DFT results

crystal, symmetry, case, method, magnetization M [μB/atom]
Co6Fe3Al2In, Immm, uniaxial strain ∥ [100]: -0.75%, hybrid DFT (HSE06), 1.4
copper iron disulfide, P-4m2, using the CuAlS2 cell parameters, MS0, 1.1